According to r2SCAN+rVV10, a (0001)-oriented Cs$_{3}$Sb$_{2}$Br$_{9}$ surface (space group No. 164) has a surface formation energy of 0.14 J m-2.
At the r²SCAN level, RbCo$_{3}$Ru$_{4}$O$_{12}$ (space group No. 204) shows a volume per atom of 10.3 Å³ per atom.